With r2SCAN meta-GGA, we obtain for orthorhombic YAu₂ (Cmcm) an interband contribution to ε_2 at 3 eV of 5.3 and an interband contribution to ε_2 at 5 eV of 7.7.
Calculations on LaMnNiGe2 (I-4m2) with r2SCAN meta-GGA yield an interband contribution to ε_2 at 3 eV of 11 and an interband contribution to ε_2 at 5 eV of 9.9.